Computed values

When the reaction MoO2(acac)2* + O* → MoO2(acac)* + CH3C(O)2CHC(CH3)O* on Mo(111) (acac: acetylacetonate) is calculated with harmonic transition-state theory on r²SCAN+rVV10//rev-vdW-DF2 (remark: the same calculation in rev-vdW-DF2 missed its lab check on barriers; the saddle is only one stage's, and another may be higher; the barrier may be too low, as DFT didn't follow the whole path; DFT didn't follow the whole path), the log10 of the site-normalized forward rate constant in s⁻¹ at unit coverages, 200 °C is -1.7, the log10 of the site-normalized forward rate constant in s⁻¹ at unit coverages, 300 °C is 0.8, the log10 of the site-normalized forward rate constant in s⁻¹ at unit coverages, 400 °C is 2.5 and the log10 k_b (s⁻¹ per site, unit coverages) at 300 °C is -3.8.
When the elementary step CCCHCHC(C)CC* + * → CHCHCC* + CCCC* on Ru(10-15) is calculated with harmonic transition-state theory on rev-vdW-DF2 (remark: this method missed its lab check on barriers), the log10 k_fwd (s⁻¹) at 200 °C is 0.8, the log10 k_fwd (s⁻¹) at 300 °C is 3.1, the log10 k_fwd (s⁻¹) at 400 °C is 4.7 and the log10 k_b (s⁻¹ per site, unit coverages) at 300 °C is 3.4.